Computed values

Crystal & Case & Method & Remark & E$_{seg}$ vs. substitutional solute in bulk Cu (E$_{seg}$ < 0: segregation favored) [eV] \\
\hline
Cl at a Σ = 13 (320)[001] symmetric tilt GB in face-centred cubic Cu & substitutional at the most open Cu site, one solute per 0.69 nm² & r2SCAN meta-GGA & this method missed its lab check & -0.99 \\